Calculations on an In atom (bonded to 5 O; 2.84 Å from the defect) at an O vacancy with one H 4.0 Å away (charge -1; as H on metal; the missing O was bonded to 2 In and 2 Zn; the metals nearest to the vacant site are In at 1.3 Å, In at 1.7 Å, In at 2.8 Å, Zn at 3.8 Å and Ga at 3.8 Å) in amorphous mixed oxide of indium, gallium and zinc in the atomic proportions 3:1:2 with LAK on r²SCAN geometries (remark: such values missed their lab check, which had only other elements; a learned potential made the glass; metals trap two of the electrons, and in HSE06 such forms are almost never as stable as charge +1) yield a quadrupole coupling C_Q of ¹¹⁵In of 431 MHz.